DFT results

monoclinic HfO2 (P21/c), In on Hf's site next to Sn on Hf's site, charge 0, spin 1/2, about C1 symmetry, nucleus: Hf with 7 O at 2.04 to 2.22 Å, 2.22 Å from the atom with the most spin; PBEsol on HSE06 geometries (remark: a lower, rearranged state exists); site spin magnetisation (Voronoi-cell integration): -0.009 electrons